Simulation summary

Al1 Cu2 Ni1(100) surface [I-4m2], 5.4 Å film | EAM (force field) | γ_surf 1.48 J/m²